Calculated properties

Task: estimate the HSE06 (partly with r²SCAN force constants) + T-matrix result for interstitial Zn in α-Ga2O3 [R-3c] (charge +2) (remark: not checked against measurements; the defect's scattering is probably a little low; a charged defect's resonance can depend on the cell's size).
Answer: frequency of the lowest phonon-scattering resonance, sharp or broad, determined from scattering phase shifts 3.0 THz